With PBEsol+DMFT, we obtain for nickel silver antimonide (Ni2AgSb) (space group Fm-3m, No. 225) a largest screened d-shell local moment in the paramagnetic phase of 0.068 μB, a highest instantaneous on-site magnetic moment of the d electrons of 0.930 μB and a QP mass enhancement of 1.350.
Calculations on intermetallic ZrNbPd2Ga2 (space group Pm, No. 6) with PBEsol+DMFT yield a largest screened d-shell local moment in the paramagnetic phase of 0.194 μB, a highest instantaneous on-site magnetic moment of the d electrons of 1.763 μB and a QP mass enhancement of 1.085.
Calculations on manganese tin sulfide (MnSnS4) (space group P2/m, No. 10) (shear strain of +1.5% between the [010] and [001] directions) with PBEsol+DMFT yield a largest screened d-shell local moment in the paramagnetic phase of 3.106 μB and a highest instantaneous on-site magnetic moment of the d electrons of 3.345 μB.
With PBEsol+DMFT, we obtain for hafnium zirconium niobium germanide (HfZrNb2Ge2) (space group I4mm, No. 107) a largest screened d-shell local moment in the paramagnetic phase of 0.071 μB, a highest instantaneous on-site magnetic moment of the d electrons of 1.710 μB and a QP mass enhancement of 1.050.
Calculations on Ti3Sn (space group Pm-3m) with PBEsol+DMFT yield a largest screened d-shell local moment in the paramagnetic phase of 0.371 μB, a highest instantaneous on-site magnetic moment of the d electrons of 1.700 μB and a QP mass enhancement of 1.354.
With PBEsol+DMFT, we obtain for cobalt titanium silicide (Co2TiSi2) (space group I4/mmm, No. 139) a largest screened d-shell local moment in the paramagnetic phase of 0.151 μB, a highest instantaneous on-site magnetic moment of the d electrons of 1.625 μB and a QP mass enhancement of 1.261.
With PBEsol+DMFT, we obtain for β-AlCo a largest screened d-shell local moment in the paramagnetic phase of 0.153 μB, a highest instantaneous on-site magnetic moment of the d electrons of 1.313 μB and a QP mass enhancement of 1.377.
With PBEsol+DMFT, we obtain for intermetallic NiSn (space group P2_1/m, No. 11) (using the CuSn cell parameters) a largest screened d-shell local moment in the paramagnetic phase of 0.087 μB, a highest instantaneous on-site magnetic moment of the d electrons of 0.985 μB and a QP mass enhancement of 1.371.
With PBEsol+DMFT, we obtain for intermetallic V3Ag2 (space group Fmmm, No. 69) a largest screened d-shell local moment in the paramagnetic phase of 0.316 μB, a highest instantaneous on-site magnetic moment of the d electrons of 1.988 μB and a QP mass enhancement of 1.290.
With PBEsol+DMFT, we obtain for F6Ge2Ni (space group P-3, No. 147) a largest screened d-shell local moment in the paramagnetic phase of 1.938 μB and a highest instantaneous on-site magnetic moment of the d electrons of 1.954 μB.
Calculations on B2 AlRu with PBEsol+DMFT yield a largest screened d-shell local moment in the paramagnetic phase of 0.147 μB, a highest instantaneous on-site magnetic moment of the d electrons of 1.407 μB and a QP mass enhancement of 1.204.
With PBEsol+DMFT, we obtain for lutetium chromium gold carbide (Lu2CrAuC) (space group P4/mmm, No. 123) (pressurized to 4 GPa) a largest screened d-shell local moment in the paramagnetic phase of 2.297 μB and a highest instantaneous on-site magnetic moment of the d electrons of 2.822 μB.